Calculated properties

According to WC, LaCuO3 in No. 221 (Pm-3m starting model) has a density of states N(E) averaged over approximately E_F ± 0.2 eV of 0.226 states/eV per atom.